With DFT (PBEsol), we obtain for iron substituting for vanadium (Fe$_{\mathrm{V}}$) in VP$_{2}$O$_{7}$ [C2/c] (1 in 4) a total magnetic moment per cell of 7 Bohr magnetons and a maximum atom-resolved spin moment of 3.645 Bohr magnetons.

Calculations on a neutral gold antisite on the calcium site (Au$_{\mathrm{Ca}}$) (14-fold site) in Ca$_{4}$Au$_{5}$In [P4/mmm] (40-atom cell, from the pure elements) with MACE-MPA-0 (machine-learned potential) yield a defect formation energy of 1.52 eV.